- monoclinic TlHgCuTe$_3$ (No. 8): r2SCAN meta-GGA polycrystalline shear modulus in the Voigt-Reuss-Hill approximation 16.32 GPa, Young's modulus (Voigt–Reuss–Hill average) 43.35 GPa, Poisson's ratio (Voigt–Reuss–Hill average) 0.328, polycrystalline longitudinal elastic wave velocity v$_l$ 2.977 km s⁻¹, aggregate shear-wave velocity V$_S$ 1.506 km s⁻¹, Debye temperature from elastic constants 157.1 K